Mn2RuAl2 (I4/mmm, No. 139) by DFT-r2SCAN => cell volume per atom 14.0 Å³ per atom